F on O's site in amorphous InGaZnO4, at an O site originally bonded to In at 2.05 Å, In at 2.06 Å, In at 2.12 Å by HSE06 (remark: a learned potential made the glass; not checked against measurements; one site in one model) => incorporation energy of ½F2 into the O vacancy (initial charge 0, final charge +1, Fermi energy at the CBM, negative if exothermic) -3.99 eV, incorporation energy of ½F2 into the O vacancy (initial charge +2, final charge +1, Fermi energy at the CBM, negative if exothermic) -3.87 eV